DFT results

Task: estimate the B3LYP-D4/C-PCM result for the first intermediate in the aqueous cleavage of the Si-O bond of Si(OPO(OH)2)(OSiH3)2-OSiH3 (a cluster model of SiO2) by HF2⁻ (3 further explicit waters, etchant at 1 mol/L, associative path; at this point: adduct).
Answer: new bond–leaving group bond angle 90 deg